formula; space group; case; method; remark; specific surface energy [J/m2]
BaAgO2; P4/mmm; (1 0 1) facet; DFT (r2SCAN); -; 0.8
PaV3O6; R3; (0001) facet; DFT (r2SCAN); may be polar; 1.4
Y2NiMnO6; P21/c; (010) surface; r²SCAN+U; -; 1.6
ScNi4P3; Pnma; (0 0 1) facet; DFT (r2SCAN); -; 1.4
V4O7; P-1; (2 1 4) facet; DFT (r2SCAN); -; 1.2
CaZn2F6; P-31m; (11-22) facet; r²SCAN+rVV10; -; 0.8
Li2CrO4; Pmn21; (0 1 0) facet, non-spin-polarized; DFT (r2SCAN); -; 0.4
HfSnO4; P2/c; (1 1 1) facet; DFT (r2SCAN); -; 1.5
CuV2O6; P-1; (0 1 1) facet; DFT (r2SCAN); perhaps lowered by a distortion; 0.5
Ti4V3; R-3m; (0001) facet; DFT (r2SCAN); -; 2.0
Y5Cu2Bi; I4/mcm; (0 0 1) facet; DFT (r2SCAN); -; 0.9
ScPt2In2; Pmmn; (0 1 2) facet; r²SCAN+rVV10; -; 1.4
Y3Zr2N4; C2/m; (2 0 1) facet; DFT (r2SCAN); -; 1.6
Nb2Sb24O41; P222; (1 0 1) facet; DFT (r2SCAN); -; 0.2
ErAsTe; Pnma; (1 0 2) facet; r²SCAN+rVV10; may be polar; 0.9
Mg2CdZn2S5; Cmc21; (1 1 0) facet; DFT (r2SCAN); -; 0.5
FeCo3Al2; P4/mmm; (1 0 2) facet; r²SCAN+rVV10; -; 2.9
Ca3ZnO; Pm-3m; (2 1 1) facet; DFT (r2SCAN); -; 0.8
Cd2Sn2Sb3P; C2; (100) surface; DFT (r2SCAN); -; 0.5
YSi2; Cmmm; (1 5 1) facet; DFT (r2SCAN); -; 0.8
Rb4CdBr6; R-3c; (02-21) facet; DFT (r2SCAN); -; 0.2
InAsSe; Pnma; (001) surface; DFT (r2SCAN); -; 0.1
Cu2MgGeTe4; I-4; (114) surface; DFT (r2SCAN); may be polar; 0.4
Ag3ZnIn; P-1; (1 1 -2) facet; DFT (r2SCAN); -; 0.8